{"formula": "gas-phase dissociative electron attachment e⁻ + WCl5(SMe2) → WCl5⁻ + Me2S", "xc": "B2GP-PLYP-D3(BJ)//ωB97X-D3(BJ)", "remark": "not checked against measurements", "0 K thermochemical threshold energy [eV]": -2.14}
{"formula": "rutile TiO2", "sg": "P42/mnm", "case": "Cu on Ti's site, charge -2, spin 1/2, about C2h symmetry", "xc": "r2SCAN on HSE06 geometries", "net unpaired spin on all copper atoms combined [electrons]": 0.69, "net unpaired spin on all oxygen atoms combined [electrons]": 0.33, "net unpaired spin on all titanium atoms combined [electrons]": -0.01}
{"formula": "amorphous In-Ga-Zn oxide (In:Ga:Zn = 4:1:1)", "case": "In atom (bonded to 5 O; 3.32 Å from the defect) at interstitial H (charge +1; as a hydroxyl; nearest metals In at 2.7 Å, Ga at 2.7 Å, In at 2.7 Å, In at 2.8 Å and In at 2.9 Å)", "xc": "r²SCAN", "remark": "such values missed their lab check, which had only other elements; a learned potential made the glass", "C_Q (e²qQ/h) of ¹¹⁵In [MHz]": -331, "EFG asymmetry parameter η": 0.63}
{"formula": "product complex of the gas-phase reaction Si(OCH3)3(CH2CH2CH3) + SiF(OH)(OSiH3)2 → Si(OCH3)2(CH2CH2CH3)(OSiF(OSiH3)2) + CH3OH", "case": "singlet; second reactant: a molecular model of a silanol beside a fluoride; surface modeled: silica", "xc": "r2SCAN-D4//ωB97X-D3(BJ)", "remark": "not checked against measurements", "relative enthalpy ΔH at 298 K (isolated reactants taken as zero) [kJ/mol]": -74.7}
{"formula": "adsorbate-free Ru(0001)", "case": "Xe atom (bonded to Ru of the surface) of reacted XeF2 (split into Xe (on Ru) and 2 × F (on Ru)), θ = 0.99 nm⁻²", "xc": "r2SCAN+rVV10", "remark": "other products may be lower", "adsorbate–substrate bond distance d(Xe–Ru) [Å]": 2.93, "vertical offset Δz from the highest non-H atom of the pre-adsorption surface [Å]": 2.9}
{"formula": "Σ5 (210)[001] symmetric tilt grain boundary of Cu3Au-type Al3Sc with substitutional Cl on Al sites", "case": "2.68 solute atoms/nm²", "xc": "LAK + Landauer transport", "remark": "the same calculation in r2SCAN missed its lab check on pure metals' clean boundaries; the solute changed the boundary's structure", "excess specific resistance relative to the clean boundary [fΩ m²]": 0.62, "areal resistance [fΩ m²]": 2.19, "electron reflection coefficient R (mean) [%]": 55.7, "Landauer conductance per unit cross-sectional area [×10¹⁵ S/m²]": 0.2545}
{"formula": "o-hafnium oxide", "sg": "Pca21, #29", "case": "N-on-O substitution (NO), charge 0, spin 1/2, on the O site with 3 Hf at a mean 2.10 Å, about C1 symmetry, nucleus: Hf with 6 O at 2.04 to 2.23 Å and 1 N at 2.18 Å, 2.18 Å from the atom with the most spin", "xc": "HSE", "remark": "the electron may be partly the host's own; the isotropic part lacks core polarization", "A_iso(¹⁷⁷Hf) [MHz]": -17.5, "¹⁷⁷Hf anisotropic hyperfine parameter b (A∥ = a + 2b) [MHz]": -0.68}
{"formula": "post-reaction complex of the ligand exchange AlH(CH3)2 + Al(C2H5)3 → AlH(C2H5)(CH3) + Al(C2H5)2(CH3) in the gas phase", "case": "singlet spin state", "xc": "ωB97X-D3(BJ)", "S_rel (298 K, 1 bar, separated reactants as zero) [J/(mol K)]": -190.2, "bond length d_Al–Al of the additional intermolecular bond between the reactants [Å]": 2.57, "MBO(Al–Al) for the extra bond between the two reactants": 0.27, "d(H–Al) of the additional bond between the reactants [Å]": 1.73, "MBO of the extra H–Al bond between the two reactants": 0.46, "Hirshfeld charge of the first reactant fragment [e]": 0.10}